Calculated properties

- Si(001)-(2×1):H surface (termination intact outside the sites involved), band of the antisymmetric As-H stretch of AsH2 bonded to Ge (one mode per cell) at the reacting site after the step AsH3(g) → AsH2* + H* (at the two atoms of one dimer (bare Ge and bare Ge)), A_cell = 2.4 nm²: rev-vdW-DF2 (remark: the product may have lower forms) average interatomic distance in the bonds that stretch 1.538 Å
- (101) surface of α-cristobalite SiO2 with 4.9 Q³ silanols/nm², band of the Si-O stretch of OH bonded to Si (mixed with the bend of OH bonded to Si; motion of the slab's own bonds; one mode per cell) at the reacting site before the step Hf-O-H* + SiH3(NiPr2) → Hf-O-SiH3* + HNiPr2 (earlier: HfCl4 binds at O-H and loses Cl as HCl, then H2O replaces the grafted group's Cl with OH, releasing HCl (three times)), A_cell = 1.6 nm²: rev-vdW-DF2 average interatomic distance in the bonds that stretch 1.628 Å